crystal	case	method	remark	log rate (base 10, s⁻¹ per free site) with the gas at 1 Torr as the initial state, at 400 °C	log rate (base 10, s⁻¹ per free site) with the gas at 1 Torr as the initial state, at 600 °C	log rate (base 10, s⁻¹ per free site) with the gas at 1 Torr as the initial state, at 800 °C	log rate (base 10, s⁻¹ per free site) with the gas at 1 Torr as the initial state, at 1000 °C	lg(k/s⁻¹), adsorbed state → TS, at 400 °C
otherwise H-covered Si(001)-2×1	reaction SbH3(g) → SbH2* + H* (dissociative adsorption) at the two atoms of one dimer (bare Si and bare Si), 2.36 nm² cell	transition-state theory on RPBE//r2SCAN+rVV10	r2SCAN+rVV10 missed its lab check on barriers	0.9	1.4	1.7	2.0	10.0